Calculated properties

rubidium tetrafluoroberyllate [Pnma] by r²SCAN -> root-mean-square displacement of Rb along one axis at 298 K 0.133 Å, root-mean-square displacement of Be along one axis at 298 K 0.115 Å, root-mean-square displacement of F along one axis at 298 K 0.150 Å
Y3Ag4InS8 [R-3m] by r2SCAN+rVV10 -> root-mean-square displacement of Ag along one axis at 298 K 0.181 Å, root-mean-square displacement of Y along one axis at 298 K 0.113 Å, root-mean-square displacement of In along one axis at 298 K 0.110 Å, root-mean-square displacement of S along one axis at 298 K 0.113 Å
SrMgNi(PO4)2 [P-1] by r2SCAN+U -> root-mean-square displacement of Sr along one axis at 298 K 0.089 Å, root-mean-square displacement of Mg along one axis at 298 K 0.096 Å, root-mean-square displacement of Ni along one axis at 298 K 0.075 Å, root-mean-square displacement of P along one axis at 298 K 0.071 Å, root-mean-square displacement of O along one axis at 298 K 0.091 Å
BaCa2O3 [P-3m1] by r²SCAN -> root-mean-square displacement of Ba along one axis at 298 K 0.088 Å, root-mean-square displacement of Ca along one axis at 298 K 0.079 Å, root-mean-square displacement of O along one axis at 298 K 0.089 Å
monoclinic K2TeBr6 [P21/c] by r2SCAN+rVV10 -> root-mean-square displacement of K along one axis at 298 K 0.219 Å, root-mean-square displacement of Te along one axis at 298 K 0.156 Å, root-mean-square displacement of Br along one axis at 298 K 0.193 Å
CuCr2S4 [Fd-3m] by r²SCAN -> root-mean-square displacement of Cu along one axis at 298 K 0.089 Å, root-mean-square displacement of Cr along one axis at 298 K 0.079 Å, root-mean-square displacement of S along one axis at 298 K 0.080 Å
AlPO4·2H2O [P21/c] by r²SCAN -> root-mean-square displacement of Al along one axis at 298 K 0.071 Å, root-mean-square displacement of H along one axis at 298 K 0.166 Å, root-mean-square displacement of P along one axis at 298 K 0.064 Å, root-mean-square displacement of O along one axis at 298 K 0.101 Å
Ba3Mn2S7 [I4/mmm] by r²SCAN -> root-mean-square displacement of Ba along one axis at 298 K 0.109 Å, root-mean-square displacement of Mn along one axis at 298 K 0.096 Å, root-mean-square displacement of S along one axis at 298 K 0.118 Å
Sm2Mo2O7 [I41/a] by r2SCAN+U -> root-mean-square displacement of Sm along one axis at 298 K 0.082 Å, root-mean-square displacement of Mo along one axis at 298 K 0.055 Å, root-mean-square displacement of O along one axis at 298 K 0.077 Å
Hf2Mn [Fd-3m] by r²SCAN -> root-mean-square displacement of Hf along one axis at 298 K 0.072 Å, root-mean-square displacement of Mn along one axis at 298 K 0.077 Å
CaGe2O5 [P-1] by r²SCAN -> root-mean-square displacement of Ca along one axis at 298 K 0.083 Å, root-mean-square displacement of Ge along one axis at 298 K 0.058 Å, root-mean-square displacement of O along one axis at 298 K 0.077 Å
La2PdO4 [P4/ncc] by r²SCAN -> root-mean-square displacement of La along one axis at 298 K 0.079 Å, root-mean-square displacement of Pd along one axis at 298 K 0.079 Å, root-mean-square displacement of O along one axis at 298 K 0.092 Å
Pt2Te3 [R-3m] by r2SCAN+rVV10 -> root-mean-square displacement of Pt along one axis at 298 K 0.075 Å, root-mean-square displacement of Te along one axis at 298 K 0.082 Å
LaSb5O12 [R-3m] by r²SCAN -> root-mean-square displacement of La along one axis at 298 K 0.075 Å, root-mean-square displacement of Sb along one axis at 298 K 0.065 Å, root-mean-square displacement of O along one axis at 298 K 0.088 Å
Hf3Zn3C [Fd-3m] by r²SCAN -> root-mean-square displacement of Hf along one axis at 298 K 0.063 Å, root-mean-square displacement of Zn along one axis at 298 K 0.077 Å, root-mean-square displacement of C along one axis at 298 K 0.067 Å
erbium oxysulfide [P-3m1] by r²SCAN -> root-mean-square displacement of Er along one axis at 298 K 0.061 Å, root-mean-square displacement of O along one axis at 298 K 0.071 Å, root-mean-square displacement of S along one axis at 298 K 0.071 Å